MgZn7Se8 (F-43m, no. 216), Si interstitial defect, ordered phase of the alloy by hybrid DFT (HSE06) (remark: the guest may have taken a host atom's site) → nearest-neighbour Si–Se distance, charge state +4 2.28 angstrom